DFT results

Calculations on AlH(CH3)2(ads) → AlH(CH3)(ads) + CH3(ads) on Al3Ti(110) (Al termination, F precoverage 15.0 nm⁻²) (in-plane cell area 1.4 nm²) with optB88-vdW//rev-vdW-DF2 (remark: the same calculation in rev-vdW-DF2 missed its lab check on clean surfaces' barriers; the layer has a lower arrangement that the search missed; the barrier may be too high, as the path starts above the reactants' lowest state; the saddle has no imaginary mode on a rigid slab; the surface itself rearranges; the layer rearranges into a higher form than its reference, and a lower one may exist; may include a further rebuilding of the surface; the saddle is mainly another motion than the bond's breaking; it binds differently on the clean surface; the clean surface's value is doubtful) yield an energy of the transition state less that on the clean surface, both relative to the gas of 1.91 eV.

With r2SCAN on r2SCAN+rVV10 geometries, we obtain for reacted NF3 (split into FN (on Ge and Si), F (on Si) and F (on Ge)) on uncovered (100) face of Si0.5Ge0.5, reconstructed into asymmetric dimers with primitive (2×2) periodicity (adsorbed at a surface density of 0.82 × 10¹⁴ per cm²) (remark: one random arrangement of the alloy; other products may be lower) a shift of the vacuum level by the adsorbate (relative to the adsorbate-free surface) of 0.59 eV.

Calculations on the band of the scissor of NH2 bonded to two Si (one mode per cell) at the reacting site before the step N-MoF5* + N2H4 → N-MoF4(NHNH2)* + HF (earlier: MoF6 binds at N-H and loses F as HF; one surface proton had also moved) on β-Si3N4(0001) (NH2: 6.0 nm⁻², NH: 6.0 nm⁻²) (in-plane cell area of 1.5 nm²) with GGA-PBEsol (remark: not checked against measurements) yield an infrared intensity (per cell, field normal to the surface) of 10 km/mol.

Calculations on LiRh3 [Imm2, orthorhombic] with GGA-PBEsol (remark: not checked against measurements) yield an electron-phonon coupling constant λ of 0.394, a transport electron-phonon coupling constant λ_tr (along a) of 0.446, a transport electron-phonon coupling constant λ_tr (along b) of 0.410, a transport electron-phonon coupling constant λ_tr (along c) of 0.412 and a logarithmic average phonon energy ω_log of 19.6 meV.

Calculations on Mg_i in w-AlN (neutral charge state) with r²SCAN yield a distance from Mg to N (the nearest N) of 1.99 Å, a stretching force constant between Mg and N (the nearest N) of 7.4 eV/Å², a distance from Mg to N (the 2nd to 3rd nearest N) of 2.18 Å, a stretching force constant between Mg and N (the 2nd to 3rd nearest N) of 1.0 eV/Å², a distance from Mg to N (the 4th to 5th nearest N) of 2.27 Å and a stretching force constant between Mg and N (the 4th to 5th nearest N) of 0.2 eV/Å².

Calculations on Sb interstitial in a-W64B20N16 (starting positions at the largest voids, after relaxation, mean over sites) with r²SCAN (remark: not checked against measurements; a learned potential made the glass; the glass settled further at some sites) yield a solution energy (against bulk Sb) of 2.43 eV.

Calculations on La_Hf in monoclinic HfO2 (charge +2, spin 3/2, about C1 symmetry, nucleus: O with 3 Hf at 2.09 to 2.24 Å and 1 O at 2.31 Å, 8.01 Å from the atom with the most spin) with r2SCAN on HSE06 geometries (remark: a lower, rearranged state exists) yield a quadrupole coupling eQVzz/h of ¹⁷O of -6.20 MHz and a net spin on the atom (in its Voronoi cell) of 0.395 electrons.

Calculations on diffusion of the interstitial N along the coincidence interface of RhAl(110) with O-terminated α-quartz SiO2(0001) (10:6 coincidence cell, rotation angle 0°, SiO2 strained by 0.9% and -1.1%) with r²SCAN (remark: this method missed its lab check; an idealized interface; metastable, as the host can rebuild around the defect) yield a segregation energy from the same defect in bulk RhAl (negative if bound) of -3.23 eV.